First-principles data

AmNbO₄ [P2/c] | r²SCAN | ⟨q_Bader⟩(Am) 2.19 e | ⟨q_Bader⟩(Nb) 2.80 e | ⟨q_Bader⟩(O) -1.25 e